Calculated properties

amorphous In-Ga-Zn oxide (In:Ga:Zn = 10:1:1), In atom (neighbours O at 2.19, 2.23, 2.23, 2.29 and 2.42 Å; H at 1.78 Å; nearest metal Zn at 2.94 Å; 1.78 Å from the defect) at an O vacancy holding one H (charge -1; as H on metal; the missing O was bonded to 4 In; nearest metals In at 1.7 Å, In at 1.9 Å, In at 2.6 Å, In at 2.6 Å and In at 4.0 Å)
functional: LAK on r2SCAN geometries
remark: such values missed their lab check, which had only other elements; a learned potential made the glass; it may ionize in a larger cell; metals trap two of the electrons, and in HSE06 such forms are almost never as stable as charge +1
quadrupole coupling constant C_Q of ¹¹⁵In: -295 MHz
asymmetry parameter of the nuclear quadrupole interaction: 0.25

In-Zn-O in the amorphous phase (In:Zn at. ratio 5:1), In atom (bonded to 6 O; 3.80 Å from the defect) at an O vacancy with one H 2.3 Å away (charge -1; as H on metal; the missing O was bonded to 1 In and 2 Zn; the metals nearest to the vacant site are Zn at 1.5 Å, Zn at 1.6 Å, In at 1.8 Å, In at 3.0 Å and In at 3.7 Å)
functional: LAK on r2SCAN geometries
remark: such values missed their lab check, which had only other elements; a learned potential made the glass; it may ionize in a larger cell; metals trap two of the electrons, and in HSE06 such forms are almost never as stable as charge +1; the sign means little, as η is near 1
quadrupole coupling constant C_Q of ¹¹⁵In: -234 MHz